Ni₂GeSi in P2₁/m, No. 11 / r²SCAN / net magnetic moment μ: 0.00 μB per atom
Li₂CaZrF₈ in I-4, No. 82 / HSE / theoretical E_g: 8.61 eV
Sn₃Se₂S in Pnma, No. 62 / DD-r2SCANH with spin-orbit coupling / theoretical E_g: 0.99 eV
MgCd₃S₄ in Pmn2₁, No. 31 / r2SCAN+rVV10 / average volume per atom: 24.3 Å3/atom
Zn₄SeS₃ in P3m1, No. 156 / r2SCAN+rVV10 / mass density: 4.51 g/cm^3 / ΔE vs. competing phases: 12 meV per atom / cohesive energy E_c: 3.26 eV/atom
Ga₃AlO₆ (0001) in R3, No. 146 / r²SCAN / surface energy per unit area: 1.26 J m⁻²
InGa₂AlAs₄ in Pmn2₁, No. 31 / r2SCAN+rVV10 / theoretical E_g: 1.06 eV
RhPt₆Ge (310) in I4mm, No. 107 / r²SCAN / surface energy per unit area: 1.70 J m⁻²
Al10Si2O19 in Pm / r²SCAN / formation energy from the elements: -3.18 eV/atom
MgHg2CdS4 in I-42m / r2SCAN+rVV10 / hydrogenic donor ionization energy E_D: 12.3 meV / hydrogenic donor radius: 44.5 angstrom / static dielectric constant for point-charge screening: 13.2
AgAuSc₂O₄ in P2/m, No. 10 / HSE / theoretical min. direct gap: 3.30 eV / theoretical E_g^SOC: 3.00 eV
Ba₂ScSbO₃ (201) in P4/nmm, No. 129 / r2SCAN+rVV10 / surface energy per unit area: 0.70 J m⁻²
WMoSe3S in P-3m1, (0001) surface / HSE06, as a correction to r2SCAN+rVV10 (remark: about 0.8 eV less on a face of like energy) / IP (HSE06, most stable facet): 5.58 eV / HSE06 electron affinity: 4.60 eV
Li₇Ba₆Cu₃MgGe₄Si₂S₂₄ in P1, No. 1 / r²SCAN / mass density: 3.38 g/cm^3 / ΔE vs. competing phases: 29 meV per atom / cohesive energy E_c: 4.17 eV/atom
Mn3Al2Si3O12 in Ia-3d / HSE / theoretical min. direct gap: 5.44 eV / mass density: 4.20 g/cm^3 / ΔE vs. competing phases: 5 meV per atom [experimental value: density = 4.15 g/cm³ (spessartite garnet, from specific gravity)]
Ni₁₆SnSi₇O₃₂ in P-43m, No. 215 / r2SCAN+U / formation energy from the elements: -1.98 eV/atom